* CrCu2Pd3 in No. 65: DFT (r2SCAN) ΔEf -0.13 eV per atom
* anti-K2NiF4-type Bi2Ca4O: r²SCAN+rVV10 ΔEf -1.76 eV per atom
* AuBi2Ce in No. 129: r²SCAN+rVV10 ΔEf -0.66 eV per atom
* F6Fr2Ge in No. 164: DFT (r2SCAN) ΔEf -2.97 eV per atom
* CoFeZr2 in No. 123: DFT (r2SCAN) ΔEf -0.18 eV per atom
* Ag6SnBi in Pmm2: DFT (r2SCAN) ΔEf 0.05 eV per atom
* F9MgNi2Tl3 in No. 164: r²SCAN+U ΔEf -2.48 eV per atom
* PdIn5S8 in F-43m: DFT (r2SCAN) ΔEf -0.67 eV per atom
* quadruple perovskite Cu3Mn4O12Y: r²SCAN+U ΔEf -1.86 eV per atom
* Al3C3Cr2Ta4 in No. 15: DFT (r2SCAN) ΔEf -0.41 eV per atom
* RuSn2Y6 in No. 189: DFT (r2SCAN) ΔEf -0.60 eV per atom
* Nd(NO3)(SO4)·3H2O in No. 11: r²SCAN+rVV10 ΔEf -1.48 eV per atom
* Hf3Zr in P63/mmc: DFT (r2SCAN) ΔEf 0.01 eV per atom
* Cu9Mn3Nd2P7 in No. 174: DFT (r2SCAN) ΔEf -0.57 eV per atom
* CeCsI6In2 in No. 146: r²SCAN+U ΔEf -1.25 eV per atom
* Fe2P2Yb in No. 139: DFT (r2SCAN) ΔEf -0.83 eV per atom